- Hf₂ZrMoN₄ (hafnium zirconium molybdenum nitride) (#47): r2SCAN density of states within about 0.2 eV of the Fermi level 0.377 states/eV per atom
- NiCuTe (P4/nmm): r2SCAN density of states within about 0.2 eV of the Fermi level 0.469 states/eV per atom, Drude plasma energy (mean over directions) 4.466 eV, Drude plasma energy (in the basal plane) 4.701 eV, Drude plasma energy (along c) 3.954 eV, resistivity times mean free path, ρλ (mean over directions) 12.96 10⁻¹⁶ Ω m², resistivity times mean free path, ρλ (in the basal plane) 11.81 10⁻¹⁶ Ω m²
- Ba₂MgCu intermetallic (#160): M06-SX density of states within about 0.2 eV of the Fermi level 0.655 states/eV per atom, mean Fermi velocity 5.174 10⁵ m/s
- TaWMo2 (Cmmm): HSE06 density of states within about 0.2 eV of the Fermi level 0.348 states/eV per atom, mean Fermi velocity 7.512 10⁵ m/s
- ZrPt₂SSe₅ (#156), uniaxial ε_[0001] = +2.25%, ε_⊥ = 0: rVV10 density of states within about 0.2 eV of the Fermi level 0.127 states/eV per atom, energy relative to the unstrained cell 1.330 meV/atom, uniaxial stress, positive in tension 0.803 GPa
- VSTe (#187): rVV10 density of states within about 0.2 eV of the Fermi level 0.752 states/eV per atom, spin polarisation near the Fermi level -36.40 %, shear modulus (Hill average) 14.03 GPa, Young's modulus (Hill average) 37.68 GPa, elastic constant C11 77.04 GPa, elastic constant C12 53.59 GPa
- V₃Ru₂Ir intermetallic (#12), using the V₃Co₂Ir cell parameters: PBEsol density of states within about 0.2 eV of the Fermi level 1.118 states/eV per atom
- CuCdSn₂Sb₄ (copper cadmium tin antimonide) (#82): PBEsol density of states within about 0.2 eV of the Fermi level 0.377 states/eV per atom
- CaCdGe (calcium cadmium germanide) (#129): PBEsol density of states within about 0.2 eV of the Fermi level 0.223 states/eV per atom, shear modulus (Hill average) 32.66 GPa, Young's modulus (Hill average) 81.53 GPa, elastic constant C11 106.0 GPa, elastic constant C12 21.62 GPa, elastic constant C13 32.49 GPa
- TaNbVSi6 (P2): BEEF-vdW density of states within about 0.2 eV of the Fermi level 0.429 states/eV per atom
- LaPt2PdSi2 (P-3m1): HISS density of states within about 0.2 eV of the Fermi level 0.339 states/eV per atom
- CoNiCuAl₃ intermetallic (#156), biaxially strained by -0.8% in the (11-20) plane: MS-PBEl density of states within about 0.2 eV of the Fermi level 0.411 states/eV per atom
- WAs₂ (tungsten arsenide) (#12), biaxially strained by -1% in the (001) plane: r2SCAN density of states within about 0.2 eV of the Fermi level 0.326 states/eV per atom, energy relative to the unstrained cell 3.161 meV/atom, mean in-plane stress, positive in tension -3.162 GPa
- infinite-layer SrCuO₂ (#123): PBEsol density of states within about 0.2 eV of the Fermi level 0.181 states/eV per atom, mean Fermi velocity 6.646 10⁵ m/s
- Hg₂SnPbAs₄ (mercury tin lead arsenide) (#121), using the Hg₂SnGeAs₄ cell parameters: HSE12s density of states within about 0.2 eV of the Fermi level 0.045 states/eV per atom
- Mg₃Sc₃Au₂ intermetallic (#189), using the Mg₃Sc₃Rh₂ cell parameters: MS-PBEl density of states within about 0.2 eV of the Fermi level 0.740 states/eV per atom